1. hexagonal La6RhGe2 [P-62m]: r2SCAN C11 72.0 GPa, C12 41.8 GPa, C13 43.5 GPa, C33 84.8 GPa, C44 23.4 GPa
2. monoclinic Sc2TaNbC4 [P2/m]: r2SCAN C11 490 GPa, C12 116 GPa, C13 119 GPa, C22 492 GPa, C23 120 GPa, C33 460 GPa